At the r2SCAN with HSE06 band edges level, Ni substituting for Si in hafnon (HfSiO4) (remark: a lower state may be missing; the carriers may be the host's own; a charge may not be stable; this method missed its lab check) shows a lowest charge state that is stable of -4 e.
According to HSE06, a Pt interstitial in Si2CN4 (#41) (remark: a lower state may be missing; a charge may not be stable; a further charge may be stable; the carriers may be the host's own; this method missed its lab check) has a lowest charge state that is stable of -4 e.